Simulation summary

Formula  Space group  System  Functional  Remark  Result
In3Al3PSb5  P3m1  neutral In-on-Sb antisite (site 2 of 5), 36-atom cell, from the pure elements  MS-B86bl  doubtful  defect formation energy 2.02 eV
inverse Heusler Mn2CoSb  -  (110)-oriented surface, 6.3 Å slab  PBEsol+DMFT  -  largest lasting moment of a d shell in the paramagnet 3.471 μB; largest instantaneous moment of a d shell 3.631 μB
Ba2MgS2I2  I4/mmm  (100)-oriented surface, 7.4 Å slab  DFT-PBEsol  -  electron affinity 2.54 eV
Ge2Si2C  Imm2  (100)-oriented surface, 7.1 Å slab  DFT (LDA)  doubtful: the cells may differ in a second way, such as a distortion that only some of them made, so their differences needn't come from the stated change  work function 4.63 eV
VPt8  -  (110)-oriented slab, thickness ≈ 12 Å, Pd substituted for the outermost Pt  hybrid DFT (HSE06)  -  work function 4.80 eV
Mn3FeNi12  Cmmm  neutral nickel vacancy defect (site 4 of 5), 32-atom supercell  hybrid DFT (HSE06)  -  density of states within about 0.4 eV of the Fermi level 0.221 states/eV per atom; spin polarisation near the Fermi level -11.26 %; net spin moment of the cell 46.97 μB; largest spin moment on one atom 3.973 μB
KLiMgO2  C2/m  neutral lithium-on-potassium antisite, 30-atom supercell  hybrid DFT (HSE06)  -  calculated widest gap near the Fermi level 4.849 eV; calculated gap between filled and empty levels 4.849 eV
Zr2NiGe2  C2/m  -  hybrid DFT (HSE06)  -  calculated band gap 0.00 eV